Calculated properties

formula & case & method & remark & b(⁹¹Zr) (axial hf coupling, A∥ = a + 2b) [MHz] \\
\hline
monoclinic ZrO$_2$ & $\mathrm{Co_{Zr}}$, charge 0, spin 5/2, about C1 symmetry, nucleus: Zr with 7 O at 2.05 to 2.26 Å, 3.8 Å from the atom with the most spin & PBEsol on HSE06 geometries & hardly checked against measurements for such a metal; the isotropic part lacks core polarization & -0.77 \\